First-principles data

[PBEsol] Ca₆In₂O in Fm3̄m, biaxial ε_∥ = -1%, (110) plane: N(E) within ~0.2 eV of E_F = 1.062 states/eV per atom, E_strain = 1.464 meV atom⁻¹, average in-plane stress (tensile positive) = -0.802 GPa
[SG4] Pt₅PbP in P4/mmm, biaxial ε_∥ = +2.4%, (110) plane: V/N = 16.6 Å^3/atom
[r²SCAN] PbGeAs₂O₈ in C2/m, in the unit cell of BaGeAs₂O₈: Debye temperature (elastic) = 365.6 K
[HSE06] CdPb₄Se₅ in I4/mmm, +2% biaxial strain parallel to (110), zero out-of-plane strain: computed minimum direct band gap = 1.211 eV, hole effective mass (harmonic mean over directions) = 0.222 m0, E_strain = 7.325 meV atom⁻¹, average in-plane stress (tensile positive) = 1.859 GPa